compound; symmetry; system; functional; remark; result
HfBi; P213, No. 198; -; r²SCAN; -; "DOS near EF (about ±0.2 eV) 0.435 states/eV per atom; G_Hill 43.09 GPa; polycrystalline Young's modulus (Hill) 113.4 GPa; elastic constant C11 188.4 GPa; elastic constant C12 59.89 GPa; elastic constant C44 32.80 GPa"
PtNi3Ge4; Pm; +4.5% uniaxial strain along [010]; PBEsol; -; "DOS near EF (about ±0.2 eV) 0.327 states/eV per atom; strain energy 8.966 meV/atom; applied uniaxial stress (σ > 0 for tension) 4.617 GPa"
Mo4InAlC2; P-6m2; -; LDA; -; DOS near EF (about ±0.2 eV) 0.541 states/eV per atom
Mo4CrMn3; P4/mmm, No. 123; -; r²SCAN; doubtful; "DOS near EF (about ±0.2 eV) 0.906 states/eV per atom; spin polarisation near the Fermi level 41.61 %; maximum spin magnetic moment on a single atom 2.814 μ_B"
SrCa4Ag5; P4/mmm; -; optB88-vdW; -; DOS near EF (about ±0.2 eV) 0.705 states/eV per atom
CuO; P42/mmc; +1.5% shear strain between [001] and [100]; SG4; -; "DOS near EF (about ±0.2 eV) 0.549 states/eV per atom; mean Fermi velocity ⟨vF⟩ 3.038 10⁵ m/s; strain energy 0.077 meV/atom; shearing stress 0.105 GPa"
Ti2TaAl3; Cmmm, No. 65; -; LAK; -; DOS near EF (about ±0.2 eV) 0.570 states/eV per atom
Ru2AgNiAl4; P4mm; -; TM; -; DOS near EF (about ±0.2 eV) 0.491 states/eV per atom
Zr6Cr; R-3, No. 148; -; PBEsol; -; DOS near EF (about ±0.2 eV) 1.272 states/eV per atom
Ti2TaSiGe5; C2; -; r2SCAN+SOC; -; DOS near EF (about ±0.2 eV) 0.304 states/eV per atom
VAu; P4/mmm, No. 123; uniaxial strain ε = -3% along [001]; rSCAN; -; "DOS near EF (about ±0.2 eV) 1.214 states/eV per atom; mean Fermi velocity ⟨vF⟩ 3.462 10⁵ m/s"
Mo3Au2; I4/mmm, No. 139; in the unit cell of Nb3Au2; LDA; -; DOS near EF (about ±0.2 eV) 0.724 states/eV per atom
Zr2PdSi2; Immm, No. 71; uniaxial [010] strain of +3%, laterally clamped; optB88-vdW; -; DOS near EF (about ±0.2 eV) 0.693 states/eV per atom
Co2AgCu2; I4mm, No. 107; -; r²SCAN; -; "DOS near EF (about ±0.2 eV) 0.456 states/eV per atom; spin polarisation near the Fermi level -43.91 %; maximum spin magnetic moment on a single atom 1.904 μ_B"
Nb5Ni2; I4/mmm, No. 139; -; r²SCAN; -; DOS near EF (about ±0.2 eV) 0.983 states/eV per atom
Ta4VW5; P4/mmm, No. 123; -; PBEsol; -; "DOS near EF (about ±0.2 eV) 0.705 states/eV per atom; G_Hill 74.73 GPa; polycrystalline Young's modulus (Hill) 204.8 GPa; elastic constant C11 382.4 GPa; elastic constant C12 197.8 GPa; elastic constant C13 204.5 GPa"
Ca4Pd3Zn; Pmm2, No. 25; in the unit cell of Ca4Cu3Zn; AM05; -; DOS near EF (about ±0.2 eV) 0.467 states/eV per atom
Ti3Te4; C2/m, No. 12; in the unit cell of Ga3Te4; BEEF-vdW; -; "DOS near EF (about ±0.2 eV) 0.779 states/eV per atom; spin polarisation near the Fermi level 93.66 %; maximum spin magnetic moment on a single atom 1.321 μ_B"
LaYFe2CSi2; Cm, No. 8; uniaxial strain ε = -1.2% along [010]; HSE06; -; "DOS near EF (about ±0.2 eV) 0.248 states/eV per atom; strain energy 1.629 meV/atom; applied uniaxial stress (σ > 0 for tension) -2.668 GPa"
NbWMo2; Fm-3m, No. 225; in the unit cell of NbWCr2; r²SCAN; -; DOS near EF (about ±0.2 eV) 0.464 states/eV per atom
ScPd2Al3; P6/mmm, No. 191; -; HSE06; -; DOS near EF (about ±0.2 eV) 0.366 states/eV per atom
AgSe; I4/m; -; HSE06; -; DOS near EF (about ±0.2 eV) 0.276 states/eV per atom
WMoCo; P3m1, No. 156; -; rSCAN; -; "DOS near EF (about ±0.2 eV) 0.710 states/eV per atom; mean Fermi velocity ⟨vF⟩ 4.855 10⁵ m/s; spin polarisation near the Fermi level 2.23 %; maximum spin magnetic moment on a single atom 1.655 μ_B"
Ni3Au3Sn2; Pm, No. 6; (001) in-plane biaxial strain of +1.6%; r²SCAN; doubtful: the cells may differ in a second way, such as a distortion that only some of them made, so their differences needn't come from the stated change; "DOS near EF (about ±0.2 eV) 0.499 states/eV per atom; strain energy 0.142 meV/atom; mean in-plane stress (negative in compression) -0.399 GPa"